According to DFT (LDA), a Cu atom occupying a Rh lattice site in tetragonal NbRhCo2 in P4/mmm, tetragonal (1 in every 8 substituted) (remark: doubtful: the cells may differ in a second way, such as a distortion that only some of them made, so their differences needn't come from the stated change) has an average DOS within approximately ±0.4 eV of the Fermi level of 0.963 states/eV per atom.
At the DFT-PBEsol level, a Ge atom occupying a B lattice site in orthorhombic Li2BF5 in Fddd, orthorhombic (1 in every 4 substituted) shows a total magnetization of the cell of 1 μB.
At the DFT (LDA) level, tetragonal Pt10PbGeP2 in I4/mmm, tetragonal (remark: doubtful: it includes the strain energy of another functional's geometry) shows a Pt5PbP–Pt5GeP mixing energy (P4/mmm endmembers as reference) of 11.22 meV/atom.
At the HISS level, a (101)-oriented surface of tetragonal V3Mo2Rh in P4/mmm, tetragonal (11.5 Å thick film) (remark: doubtful: it includes the strain energy of another functional's geometry) shows a specific surface energy of 3.10 J m-2.